DFT results

A (001)-cut slab of TiSi$_{2}$ (film thickness ~11 Å) was studied in r2SCAN, where its density of states N(E) averaged over approximately E$_{F}$ ± 0.2 eV equals 0.516 states/eV per atom.
ordered Ga$_{0.75}$Al$_{0.25}$As (Pm) was studied in PBE, where its cell parameter a equals 6.685 Å, its b-axis length equals 4.066 Å and its c-axis lattice parameter equals 7.028 Å.
Within PET-OMat-S (machine-learned potential), TiWO$_{4}$ (Imm2) is found to have a softest optical mode frequency at q = 0 (negative if unstable) of 109.4 cm^-1.
A substitutional Pt impurity at the Ru site in Ga$_{4}$CuRu (Pmmm) (1 out of 4) was studied in PET-OMAD-S (machine-learned potential), where its substitutional energy equals -0.87 eV.